Computed values

At the DFT-PBE level, Al$_2$AsO$_8$P in I-4, #82 (remark: doubtful: it includes the strain energy of another functional's geometry) shows a mixing energy relative to AlAsO$_4$ and AlPO$_4$ in the I-4 structure of 1.737 meV per atom.